Simulation summary

WSiC2 (space group R3m), neutral C vacancy (4-fold site), 28-atom cell by rev-vdW-DF2 → DOS near EF (about ±0.4 eV) 0.396 states/eV per atom
IrNi7GeSi7 (space group Pm) by r²SCAN+rVV10 → DOS near EF (about ±0.4 eV) 0.262 states/eV per atom
NbNi14Zn (space group P4/mmm) by r²SCAN → DOS near EF (about ±0.4 eV) 0.968 states/eV per atom, spin polarisation in the vicinity of the Fermi level -66.56 %, highest spin magnetic moment among all atomic sites 0.984 μB
α-stannous oxide, Tl_Sn defect, 5% Tl doping by LDA → DOS near EF (about ±0.4 eV) 0.088 states/eV per atom
Ag2In6Sn (space group #8), neutral C_i defect, 27-site supercell by r²SCAN → DOS near EF (about ±0.4 eV) 0.387 states/eV per atom
Ru2Co3Al5 (space group #123), neutral Ru_Co defect (14-fold site), 40-site supercell by PBEsol (remark: doubtful) → DOS near EF (about ±0.4 eV) 0.556 states/eV per atom
RbUAuSe3 (space group #63) by r²SCAN+SOC (remark: doubtful: the run may have ended in a false, metastable or unconverged electronic or spin state) → DOS near EF (about ±0.4 eV) 0.342 states/eV per atom, maximum on-site orbital magnetic moment (absolute value) 1.035 μB
CaYSe2 (space group #123), S_Se defect (next to 4 Ca and 2 Y), 5% S doping by HISS → DOS near EF (about ±0.4 eV) 0.252 states/eV per atom
AgSbS3 (space group C2/m) by PBEsol → DOS near EF (about ±0.4 eV) 0.394 states/eV per atom
YTaN2 (space group #166), O_N defect, 1 in every 14 substituted by HSE06 → DOS near EF (about ±0.4 eV) 0.271 states/eV per atom
WPt6In (space group P4/mmm), neutral In-on-Pt antisite (next to 4 In and 8 Pt), 32-atom cell by PBEsol → DOS near EF (about ±0.4 eV) 0.661 states/eV per atom
CaRuPtSi2 (space group I-4m2), neutral Ca interstitial, 25-atom cell by HSE06 → DOS near EF (about ±0.4 eV) 0.236 states/eV per atom